We ran r2SCAN+rVV10 on the band of the Si-N stretch of NH bonded to Hf and Si (one mode per cell) at the reacting site after the step N-H* + HfCl4 → N-HfCl3* + HCl on fully passivated Si(100)-2×1 with one NH2 on each dimer atom along one side of the row and one H on each along the other (simulation cell of 1.2 nm²) (remark: not checked against measurements; this method's intensities are noisy on Si and Ge, and weak ones by twofold or more; the product may have lower forms) and found that its infrared intensity (per cell, field normal to the surface) is 53 km/mol.

We ran r2SCAN+rVV10 on the band of the Mo-Cl stretch of Cl bonded to Mo (mixed with the skeletal bend at Si bonded to four O; skeletal bend at Mo bonded to four Cl and two O; 2 modes per cell) at the reacting site before the step O-H* + O-MoCl4* → (O)2MoCl3* + HCl (earlier: MoCl5 binds at O-H and loses Cl as HCl) on amorphous SiO2 surface carrying 4.1 × 10¹⁴ OH/cm² (simulation cell of 1.5 nm²) (remark: not checked against measurements; one small patch, and a learned potential made the glass; less sure, as it couples to atoms that were held) and found that its infrared intensity (per cell, field normal to the surface) is 75 km/mol.